1. ordered Mg$_{0.5}$Hg$_{0.5}$S [Pmc2$_{1}$]: DFT-PBEsol average electron effective mass 0.16 m_e
2. Cu$_{2}$CrGaO$_{4}$ [C2/m]: DFT-PBEsol average electron effective mass 0.63 m_e
3. Ra2ZnTeO6 [Fm-3m]: hybrid DFT (HSE06) average electron effective mass 0.23 m_e
4. KYLuF$_{7}$ [Amm2]: DFT (r2SCAN) average electron effective mass 0.59 m_e
5. SnCd$_{3}$Te$_{4}$ [I$\bar{4}$2m]: DFT (LDA) average electron effective mass 0.23 m_e
6. ordered In$_{0.2}$Sc$_{0.2}$Al$_{0.6}$N [R3m]: DFT (r2SCAN) average electron effective mass 0.33 m_e
7. Li2CdSiSe2Te2 [Fmm2]: hybrid DFT (HSE06) (remark: doubtful) average electron effective mass 0.26 m_e
8. Na$_{3}$ClBr$_{2}$ [P$\bar{3}$m1]: DFT-PBEsol average electron effective mass 0.33 m_e
9. Ca$_{4}$MgTe$_{4}$S [Immm]: DFT (LDA) (remark: doubtful) average electron effective mass 0.34 m_e
10. ordered Cs$_{0.5}$Rb$_{0.5}$AgTe [P$\bar{3}$m1]: DFT (r2SCAN) average electron effective mass 0.11 m_e
11. Ba$_{4}$N$_{2}$HCl [R$\bar{3}$m]: DFT (r2SCAN) average electron effective mass 0.74 m_e
12. CdGaAsS [R3m]: TASK average electron effective mass 0.10 m_e
13. CdIn$_{2}$Se$_{2}$Te$_{2}$ [C2]: optB88-vdW average electron effective mass 0.08 m_e
14. CuGaSTe [I2$_{1}$2$_{1}$2$_{1}$]: DFT-PBEsol (remark: doubtful: the gap is so narrow that the bands may be inverted) average electron effective mass 0.06 m_e
15. Rb$_{2}$VF$_{4}$ [I4/mmm]: r2SCAN+D3(BJ) average electron effective mass 0.51 m_e
16. ordered Mg$_{0.25}$Zn$_{0.75}$Se$_{0.5}$Te$_{0.5}$ [P3m1]: vdW-DF-cx average electron effective mass 0.11 m_e
17. KSnSb [R3m]: DFT (r2SCAN) (remark: doubtful) average electron effective mass 0.09 m_e
18. BaCuO$_{4}$ [P$\bar{1}$]: DFT-PBEsol (remark: doubtful) average electron effective mass 2.21 m_e
19. SrLa$_{2}$TiO$_{6}$ [R$\bar{3}$]: DFT-PBEsol (remark: doubtful) average electron effective mass 1.85 m_e
20. LuFCl$_{2}$ [C2/c]: PBEsol+U average electron effective mass 0.93 m_e
21. Cs3SO4H [P-43m]: MS2 average electron effective mass 0.54 m_e
22. ordered Mg$_{0.2}$Cd$_{0.8}$Se [R3m]: DFT-PBEsol average electron effective mass 0.08 m_e
23. ordered In$_{0.5}$Ga$_{0.25}$Al$_{0.25}$Sb [Pm]: hybrid DFT (HSE06) average electron effective mass 0.05 m_e
24. CuAgSO$_{4}$ [I$\bar{4}$]: PBEsol+U+D3 average electron effective mass 0.51 m_e